Simulation summary

## interface between Mo(110) and MoO2(010) (tugarinovite type)
r2SCAN+rVV10 results
work of separation: 3.25 J/m²
work of adhesion (at most twice the metal's surface energy): 3.25 J/m²
contact angle: 92 degrees
spacing: 1.38 Å

## C54-TiSi2(311)/Si(111) interface with Ge substituted for Si, 0.43×10¹⁴ per cm²
r2SCAN results
remark: an idealized interface; this method failed its lab check
shift of the electron barrier (doped less clean): 0.00 eV

## cubic ScS(100)/rock-salt MgO(100) interface
r2SCAN+rVV10 results
shortest distance across: 2.23 Å
interface dipole: 0.90 eV

## cubic SrN2O6(100)/cubic Si(100) interface
r2SCAN+rVV10 with HSE06 band edges results
valence offset (film less substrate): -4.68 eV
conduction offset (film less substrate): -0.01 eV

## fcc Ag(111)/orthorhombic GeSe(100) interface
r2SCAN+rVV10 results
shortest distance across: 2.65 Å
interface dipole: 0.22 eV

## As in place of Si at the interface of NiSi(212) on Si(001), 0.56×10¹⁴ per cm²
r2SCAN results
remark: a nearly equal site gives another shift; the contact is strongly strained; the reference site may not be converged; an idealized interface; this method failed its lab check
segregation energy (from the interior of Si): -0.61 eV
segregation energy (from the interior of NiSi): -0.92 eV

## Pm-3m YMg(110) on P3221 SiO2(10-10)
r2SCAN+rVV10 results
shortest distance across: 2.03 Å

## amorphous Ba2Nb2O7 on GaN
dielectric-dependent PBE0 results
remark: a learned potential made the glass
calculated insulator gap: 5.993 eV